compound & space group & case & method & D(E) averaged from about 0.4 eV below to about 0.4 eV above E$_F$ [states/eV per atom] \\
\hline
hafnium sulfide Hf$_2$S & P6$_3$/mmc & - & HSE12s & 0.349 \\
palladium gold telluride Pd$_5$Au$_2$Te & C2/m & Cu incorporated on the Pd sublattice (next to 8 Pd and 4 Te), 1/20 substitution & r2SCAN meta-GGA & 0.533 \\
Y$_3$Au$_2$Ag$_3$ intermetallic & P31m & neutral interstitial C, 24 atoms per supercell & HSE06 hybrid DFT & 0.448 \\
Nb3V2CN4 & P3m1 & - & HSE06 hybrid DFT & 0.280 \\
platinum arsenide PtAs & P$\bar{3}$m1 & - & r2SCAN meta-GGA & 0.390 \\
titanium iridium boride Ti$_2$Ir$_6$B & P4/mmm & neutral Ir vacancy (13-fold site), 36 atoms per supercell & GAM & 0.437 \\
Y$_4$SiSeS$_2$ & P2/m & - & HSE06 hybrid DFT & 0.279 \\
RhAl3 & P42/mnm & - & MS0 & 0.215 \\